Calculated properties

diamond (C), C-Mg pair (Cᵢ–Mg_{C}), -1 charge state, slightly distorted from Cs to C1 symmetry by HSE06 at r2SCAN's lattice => ⟨d(C–C)⟩ over 2 C neighbors of the defect C 1.532 Å